| compound | case | functional | remark | adsorption-induced vacuum level shift ΔE_vac (relative to the surface without adsorbate) [eV] |
|---|---|---|---|---|
| α-cristobalite SiO2(101) surface with 4.9 single silanol groups per nm² | adsorbed product of the step La-O-H* + Hf(NMe2)4 → La-O-Hf(NMe2)3* + HNMe2 (earlier: LaCp3 binds at O-H and loses Cp as CpH, then H2O replaces the grafted group's Cp with OH, releasing CpH (twice)), 0.61 nm⁻² coverage | r2SCAN on r2SCAN+rVV10 geometries | the product may have lower forms | -0.99 |